Crystal  Symmetry  System  Method  Remark  Result
calcium- and niobium-codoped wurtzite GaN, with 8.33% and 4.17% of cation sites occupied, respectively  -  stress-free, one quasi-random Ga42Ca4Nb2N48 cell, single domain  r2SCAN  the same calculation in r2SCAN+rVV10 missed its lab check  d33 4.4 pm/V; d31 -2.0 pm/V; d15 -3.3 pm/V; substrate-clamped piezoelectric response d33,f along c 3.04 pm/V
Cu  Fm-3m  Ag-P pair (Ag on Cu's site and P on Cu's site), 108-site supercell, 4.38 Å apart, on lattice sites 4.37 Å apart, sharing 2 host neighbours  PBEsol on rescaled r²SCAN geometries  the same calculation in r2SCAN missed its lab check on indium's pairs in Cu and Ag  binding energy of the complex (positive if association is favoured) 0.003 eV
BN  F-43m  Ni on B's site, charge +1, spin 1, about Cs symmetry, nucleus: N with 3 B at 1.53 to 1.55 Å and 1 Ni at 1.77 Å, 1.77 Å from the atom with the most spin  r²SCAN on HSE06 geometries  -  CQ(¹⁴N) 0.39 MHz; atomic spin population (Voronoi partitioning) 0.257 electrons
Mn substituted for Si at the (101) twin boundary in TiSi2 (C54 structure)  -  1.24 solute atoms per nm², with a the shortest axis and c the longest  LDA + Landauer transport  the same calculation in r2SCAN missed its lab check on pure metals' clean boundaries; what a magnetic solute adds depends strongly on the functional; may not be converged  solute-induced increase in specific grain boundary resistance 0.202 fΩ m²; areal resistance 1.18 fΩ m²; mean reflection coefficient for electrons 43.1 %; areal Landauer conductance 0.3653 ×10¹⁵ S/m²
RhCl(CO)* → RhCl* + CO* on the (110) face of RhAl, Al/Rh-terminated, with 4.0 Cl nm⁻² preadsorbed  -  1.01 nm² cell  harmonic transition-state theory on r²SCAN+rVV10//rev-vdW-DF2  the same calculation in rev-vdW-DF2 missed its lab check on clean surfaces' barriers; the layer rearranges into a higher form than its reference, and a lower one may exist; the barrier may be too high, as the path starts above the reactants' lowest state  lg(k_fwd/s⁻¹) at 200 °C 2.3; lg(k_fwd/s⁻¹) at 300 °C 4.2; lg(k_fwd/s⁻¹) at 400 °C 5.5
CH3CHI on I-precovered Ru(0001) (4.9 I/nm²)  -  1.02 nm² cell  RPBE//rev-vdW-DF2  the same calculation in rev-vdW-DF2 missed its lab check on clean surfaces  E_form (ref. CH4(g), HI(g), H2(g)) 3.06 eV; change in E_ads with respect to the pristine surface (positive = less strongly bound) -0.27 eV
wurtzite AlN  P63mc  Cr on Al's site, charge +1, spin 1, about C3v symmetry, nucleus: N with 1 Cr at 1.86 Å and 3 Al at 1.93 to 1.94 Å, 1.86 Å from the atom with the most spin, mean of 3 alike  HSE06  -  principal component of A(¹⁴N) with the smallest absolute value -2.41 MHz; principal component of A(¹⁴N) with the second-largest magnitude -3.19 MHz; largest-magnitude principal component of the nitrogen-14 hyperfine interaction -6.39 MHz; core-polarization contribution to the ¹⁴N isotropic hyperfine coupling constant 0.76 MHz
amorphous In-Ga-Zn-O (In:Ga:Zn = 2:1:2)  -  O atom (bonded to 3 In and 1 Zn; 3.82 Å from the defect) at interstitial H (charge +1; as a hydroxyl; nearest metals Zn at 2.4 Å, Zn at 2.4 Å, In at 2.5 Å, In at 2.6 Å and Ga at 2.7 Å)  r2SCAN  not checked against measurements; a learned potential made the glass; without the cell's charged background, about 0.2 eV higher per unit of positive charge; with the core hole its sign may differ  initial-state O 1s binding energy relative to the average for oxygen in the defect-free film 0.31 eV; O 1s BE shift (initial state only, same atom, defective minus pristine) 0.15 eV
single W adatom on a pseudomorphic two-layer Cu film on W(110)  -  -  r²SCAN+rVV10  not checked against measurements; a lower route may have been missed; the adatom is metastable, as it's lower once it enters or rearranges the surface; the adatom is partly embedded, or the surface buckles under it; probably depends on the cell's size; functionals disagree on its spin; the added element's arrangement is assumed  lowest hopping diffusion barrier 0.496 eV
HF-induced splitting of Sn(OH)3-OSn(OH)3 (SnO2 model cluster) at its Sn–O bond under aqueous conditions  -  1 further explicit water, etchant at 1 mol/L, a path on which the metal first binds the new group  PBE0-D3(BJ)/SMD//B3LYP-D4  this method missed its lab check; includes the metal's uptake of water; the metal may hold too few waters; forms with a further bridge, which can be much lower, were left out  G_rel of the product complex (25 °C, reference: infinitely separated reactants) -31.3 kJ/mol
bare Mo(110)  -  surface Mo atom (bonded to 10 Mo, and to C of the adsorbate; level with the adsorbate-free surface's top heavy atom; one of 3 alike) beside intact adsorbed CoCp2, coverage 0.89 per nm²  r²SCAN ΔSCF on r²SCAN+rVV10 geometries  its lab check passed, but had no case like this; partly dissociated, with a bond stretched by over 18%  Mo 3d5/2 core-level binding energy (CLBE, Fermi-level reference, aligned to one measured peak) 227.72 eV; Mo 3d5/2 binding energy shift relative to the substrate peak -0.18 eV; initial-state Mo 3d5/2 chemical shift referenced to the substrate signal -0.10 eV; relaxation contribution to the Mo 3d5/2 chemical shift with respect to the substrate peak -0.08 eV
amorphous In-Ga-Zn oxide (In:Ga:Zn = 2:3:1)  -  In atom (bonded to 6 O; 3.45 Å from the defect) at an O vacancy with one H 2.6 Å away (charge -1; as H on metal; the missing O was bonded to 3 In; the metals nearest to the vacant site are In at 1.5 Å, In at 2.0 Å, In at 2.3 Å, Ga at 3.1 Å and Zn at 3.2 Å)  r2SCAN  not checked against measurements; a learned potential made the glass; metals trap two of the electrons, and in HSE06 such forms are almost never as stable as charge +1; without the cell's charged background, about 0.2 eV higher per unit of positive charge; with the core hole its sign may differ  initial-state In 1s binding energy relative to the average for indium in the defect-free film 0.11 eV; In 1s BE shift (initial state only, same atom, defective minus pristine) 0.06 eV